Computed values

- OsAl (Pm-3m), Sc solute, rich limits set by the pure elements or spontaneous vacancies, ignoring other compounds: RPBE on r2SCAN geometries (remark: the same calculation in r2SCAN missed its lab check; this route is in doubt) equilibrium activation energy for diffusion by the Os vacancy mechanism, relative to its most stable site (Os-rich limit) 4.42 eV, equilibrium Ea for Al-vacancy-assisted diffusion from the ground-state site, Os-rich 5.59 eV, equilibrium Ea for Os-vacancy-assisted diffusion from the ground-state site, Al-rich 3.06 eV, equilibrium activation energy for diffusion by the Al vacancy mechanism, relative to its most stable site (Al-rich limit) 7.13 eV